When C1 N5 V6 (P2/m, no. 10) ((001) in-plane biaxial strain of +2%) is calculated with DFT (r2SCAN), the density of states within about 0.4 eV of the Fermi energy is 0.811 states/eV per atom, the strain energy is 12.78 meV per atom and the ⟨σ_∥⟩ (tension positive) is 11.23 GPa.
We ran r2SCAN+rVV10 on Hf5 S6 Se2 Te2 (Cm, no. 8) (+2% uniaxial deformation along [100]) (remark: doubtful) and found that its density of states within about 0.4 eV of the Fermi energy is 0.091 states/eV per atom.
We ran DFT (r2SCAN) on Ge3 Ni4 Si1 (Pmn21, no. 31) (+3% [001] uniaxial strain, lateral dimensions fixed) and found that its density of states within about 0.4 eV of the Fermi energy is 0.326 states/eV per atom and its σ (uniaxial, tension positive) is 5.519 GPa.
We ran DFT (PBEsol) on Si1 Sn1 (P21, no. 4) and found that its density of states within about 0.4 eV of the Fermi energy is 0.185 states/eV per atom, its Hill-averaged shear modulus G_H is 27.09 GPa, its VRH Young's modulus is 65.49 GPa, its Poisson's ratio from the Hill-averaged bulk and shear moduli is 0.209, its Vickers hardness (empirical model) is 4.091 GPa and its longitudinal sound velocity v_l (polycrystalline) is 3.721 km/s.
We ran DFT (PBEsol) on Hf3 Se7 Ta1 Te1 (P3m1, no. 156) and found that its density of states within about 0.4 eV of the Fermi energy is 0.289 states/eV per atom.
We ran DFT (PBEsol) on FeSb (iron monoantimonide) (Cmcm, no. 63) ((001) in-plane biaxial strain of -2.4%, no out-of-plane cell relaxation) and found that its density of states within about 0.4 eV of the Fermi energy is 0.805 states/eV per atom, its highest spin moment of any atom is 1.253 Bohr magnetons, its strain energy is 18.80 meV per atom and its ⟨σ_∥⟩ (tension positive) is -7.862 GPa.
We ran DFT (LDA) on NbPt2Ti3 (Pmc21) and found that its density of states within about 0.4 eV of the Fermi energy is 0.873 states/eV per atom.
When O8 Ti3 W1 (C2/m, no. 12) ((010) in-plane biaxial strain of +0.75%) is calculated with DFT (LDA), the density of states within about 0.4 eV of the Fermi energy is 0.465 states/eV per atom and the highest spin moment of any atom is 0.000 Bohr magnetons.